1. α-quartz SiO2(10-10) slab with vicinal silanols at 7.6 per nm², band of the O-H stretch of OH bonded to Si (one mode per cell) at the reacting site after the step O-H* + HfCl4 → O-HfCl3* + HCl, 1.3 nm² surface cell: r2SCAN+rVV10 (remark: not checked against measurements; the product may have lower forms) infrared intensity (per cell, field normal to the surface) 43 km/mol